When LiMgPtAl (space group F-43m, No. 216) is calculated with r2SCAN, the formation energy from the elements is -0.78 eV per atom. When MgZr6Bi (space group Amm2, No. 38) is calculated with r2SCAN, the formation energy from the elements is -0.07 eV per atom. We ran r2SCAN+U on FePa(PO4)2 (space group P-1, No. 2) and found that its formation energy from the elements is -2.71 eV per atom. When C18H20CuN6O14 (space group P-1) is calculated with r2SCAN+rVV10, the formation energy from the elements is -0.33 eV per atom. We ran r2SCAN on Mn2RhIr (space group I4/mmm, No. 139) and found that its formation energy from the elements is -0.44 eV per atom. We ran r2SCAN on Ca2Pd3ZnAs4 (space group P-4m2, No. 115) and found that its formation energy from the elements is -0.74 eV per atom. We ran r2SCAN+rVV10 on Ca3YbSb3 (space group Cc) and found that its formation energy from the elements is -1.23 eV per atom. When LiAsSe2 (space group P1, No. 1) is calculated with r2SCAN, the formation energy from the elements is -0.63 eV per atom. When Cs3Rb(O2)4 (space group I-42m) is calculated with r2SCAN+rVV10, the formation energy from the elements is -0.95 eV per atom. When KPH4 (space group Cmcm, No. 63) is calculated with r2SCAN, the formation energy from the elements is -0.20 eV per atom. We ran r2SCAN on MgCoB4 (space group Pbam) and found that its formation energy from the elements is -0.24 eV per atom. When Tl3OF (space group P21/m, No. 11) is calculated with r2SCAN+rVV10, the formation energy from the elements is -1.06 eV per atom.